[r2SCAN] As substituting for Si at the Σ9 (221)[1-10] symmetric tilt grain boundary in diamond-cubic Si, substitutional on Si, 0.7 Å off the boundary plane, supercell charge 0, area per solute 1.33 nm² (remark: not checked against measurements; a carrier is delocalized, so it depends on the cell's size): E_seg vs. substitutional solute in bulk Si (E_seg < 0: segregation favored) = -0.10 eV